Simulation summary

crystal	symmetry	case	theory	electron work function [eV]
Co13Ir2	P-1	(023) surface	DFT-r2SCAN	5.13
tetragonal Ti2TaGe2	P4/mbm	(211) slab	DFT-r2SCAN	4.23
TlEr3Te2	Immm	(103) surface	r2SCAN+rVV10	3.61
Ca2MgPd2	Immm	(013) surface	DFT-r2SCAN	3.19